formula, case, method, remark, result
an O vacancy with added 2 H near the interface of amorphous Al2O3 on amorphous InGa3Zn2O8, 0.8 Å into the amorphous InGa3Zn2O8 from interface 2, r2SCAN meta-GGA, one site in one model; one charge is only metastable; the glass itself may hold the carrier; the passivant doesn't stay bonded at the defect; an unsure charge correction; the same calculation in HSE06 missed its lab check, "Et − Ev (+4/+2), a-InGa3Zn2O8 2.03 eV"
an O vacancy with added S near the interface of amorphous HfO2 on amorphous InGa3Zn2O8, 0.2 Å into the amorphous HfO2 from interface 1, HSE06 hybrid DFT, one site in one model; a metastable level; includes a wider rearrangement of the stack; its depth differs with its charge; this method missed its lab check, "Et − Ev (+3/+2), a-InGa3Zn2O8 1.81 eV"